First-principles data

palladseite (Pd$_{17}$Se$_{15}$) by r²SCAN => rms displacement along one axis at 298 K (Pd) 0.098 Å, rms displacement along one axis at 298 K (Se) 0.086 Å
SnAs2O4 (P21/c) by r²SCAN => rms displacement along one axis at 298 K (Sn) 0.126 Å, rms displacement along one axis at 298 K (As) 0.121 Å, rms displacement along one axis at 298 K (O) 0.141 Å